DFT results

[RPA@r²SCAN] Ru3NbB [#221]: formation enthalpy = -0.26 eV per atom
[PET-OMat-S (machine-learned potential)] ZnBaS2 [#166]: average volume per atom = 38.0 Å³/atom
[DFT (r2SCAN)] Cu2Y3 [#65]: average volume per atom = 24.2 Å³/atom
[DFT (PBEsol)] ZnHgCd2S4 [#8] (remark: without LO-TO splitting): highest Γ-point phonon frequency = 312 1/cm
[hybrid DFT (HSE06)] Zn2Cd3S4Se [#160], -1.5% [11-20] uniaxial strain, lateral dimensions fixed: mean NN distance = 2.440 Å, min. Zn–1NN distance = 2.332 Å, longest center-to-vertex distance in the Zn coordination polyhedron = 2.434 Å
[PET-OMat-S (machine-learned potential)] Cu7Al [Fm-3m], on the lattice of Rh7Al (remark: without LO-TO splitting): highest Γ-point phonon frequency = 218 1/cm
[DFT (r2SCAN)] YSH [P63/mmc]: average volume per atom = 15.2 Å³/atom
[r²SCAN+rVV10] PbW2P [#35]: density of electronic states g(E) within roughly 0.4 eV on either side of the Fermi level = 0.575 states/eV per atom
[DFT (PBEsol)] Al3CuNiPt [#156], uniaxial [1-100] strain of +1.2%: average volume per atom = 13.0 Å³/atom
[PET-OMat-S+D3(BJ) (machine-learned potential)] Mg2BaN2 [#164], under 6 GPa: average volume per atom = 14.8 Å³/atom
[AK13] MoBa3O6 [#12], +1.5% (001) biaxial strain, out-of-plane dimension fixed: direction-averaged optical dielectric constant = 4.211, long-wavelength index of refraction (isotropic average) = 2.052
[r²SCAN+rVV10] Mg2NaKGe4O10F2 [#12]: formation enthalpy = -2.39 eV per atom
[DFT (r2SCAN)] MnGeF6 [#2]: formation enthalpy = -2.79 eV per atom
[DFT (r2SCAN)] GaAl3P2Bi2 [R3m], +1.5% biaxial strain in the (0001) plane: energy relative to the unstrained structure = 4.574 meV/atom, half-trace of the in-plane stress tensor (compression negative) = 1.839 GPa
[DFT (r2SCAN)] BiAgCs2Cl6 double perovskite [#225], -0.8% (001) biaxial strain: energy relative to the unstrained structure = 0.649 meV/atom, half-trace of the in-plane stress tensor (compression negative) = -0.425 GPa
[DFT (PBEsol)] YInSc2N4 [#10]: calculated band-gap energy = 0.71 eV
[hybrid DFT (HSE06)] Zr3N4 [#166], +1.6% (0001) biaxial strain, out-of-plane dimension fixed: calculated band-gap energy = 2.01 eV [observed: unstrained Zr3N4 (cubic Th3P4 type, I-43d): band gap 1.6 eV (direct; spectroscopy combined with theory, soft X-ray spectroscopy)]
[DFT (PBEsol)] Cu3Se2 [R32]: bulk modulus B0 = 85 GPa
[DFT (r2SCAN)] La3KCs2Te3Se3 [#1] (remark: doubtful): effective mass of electrons = 0.64 m₀
[M11] NiSrF6 [#166], under 12 GPa: calculated band-gap energy = 9.64 eV
[PBEsol+DMFT] NbNaRb2Se4 [#121]: calculated band-gap energy = 1.91 eV
[DFT-LDA] Li3ClIBr [#9]: calculated band-gap energy = 4.31 eV
[hybrid DFT (HSE06)] LiYSTe [#166]: calculated band-gap energy = 2.84 eV
[PET-OMat-S (machine-learned potential)] Bi2Sn6Au3Sb [#12]: average volume per atom = 27.2 Å³/atom
[OFR2] TaP [Cmcm]: average volume per atom = 15.4 Å³/atom
[SOGGA] Al2RhV5 [#115]: density of electronic states g(E) within roughly 0.2 eV on either side of the Fermi level = 0.763 states/eV per atom
[DFT (r2SCAN)] SnZnBa [#194]: formation enthalpy = -0.63 eV per atom
[DFT (r2SCAN)] AlLi2BS4 [#82]: formation enthalpy = -1.19 eV per atom
[HSE12s] Cu3AsS4 [#31], +0.5% (100) biaxial strain: calculated band-gap energy = 1.67 eV [observed: unstrained Cu3AsS4 (enargite, Pmn21): band gap 1.28 eV]
[PET-OMAD-S (machine-learned potential)] TiSiC2 [#8]: lowest optical-branch frequency at the BZ center (negative for an imaginary mode) = 158.5 1/cm
[PBEsol+D3(BJ)-ATM] RbMgH2Cl [P4/mmm]: average volume per atom = 17.6 Å³/atom
[rev-vdW-DF2] Bi2S2BrCl [#25]: highest Gamma-point phonon wavenumber of the calculated cell = 267.1 1/cm